DFT results

Within HSE06 hybrid DFT, Lu3PdNi2 in P4/mmm (+1% biaxial strain in the (100) plane) is found to have a DOS near E_F (about ±0.2 eV) of 0.485 states/eV per atom, a total energy per atom referenced to zero strain of 2.316 meV per atom and a mean biaxial stress (tension positive) of 2.031 GPa.